Simulation summary

Formula & Symmetry & Case & Theory & Work function [eV] \\
\hline
Zr5AlSn2 & I4/mcm & (111) surface & PBEsol & 4.0 \\